DFT results

Task: estimate the optB88-vdW//rev-vdW-DF2 result for CH2CH(CH2)O(a) → CH2CH(CH)O(a) + H(a) on the Mo(111) facet (remark: not checked against measurements).
Answer: reaction energy at infinite separation of the adsorbed species -0.10 eV